Calculated properties

[r2SCAN] Al-site Ti at the [1-10] symmetric tilt Σ3 (111) grain boundary in CsCl-type NiAl, most stable site, one solute atom per 0.57 nm²: distance between the titanium solute and its closest nickel neighbor = 2.40 Å, distance between the titanium solute and its closest aluminum neighbor = 2.91 Å, Bader charge of the Ti solute = 1.39 e, site volume of the Ti solute from Voronoi tessellation = 13.1 Å^3